formula	symmetry	functional	bulk modulus [GPa]
BrHSeSr	#186	AM05	19